Calculated properties

(110) Ta₃Ru₄Al surface (space group P4/mmm), 6.5-Å-thick slab by PBEsol → density of states within about 0.2 eV of the Fermi energy 0.720 states/eV per atom
Mg₂InN (space group R3̄m) by optB88-vdW → density of states within about 0.2 eV of the Fermi energy 0.267 states/eV per atom
RhCu₂In (space group I4̄m2) by LDA → density of states within about 0.2 eV of the Fermi energy 0.343 states/eV per atom, average Fermi velocity 7.436 10⁵ m/s
Ir₃Co₄ (space group R3̄m) by PBEsol → density of states within about 0.2 eV of the Fermi energy 1.205 states/eV per atom, spin polarization ratio near the Fermi energy -22.71 %, arithmetic mean of the Voigt and Reuss shear moduli 161.5 GPa, Young's modulus (Voigt–Reuss–Hill average) 407.9 GPa, C11 575.6 GPa, C12 188.5 GPa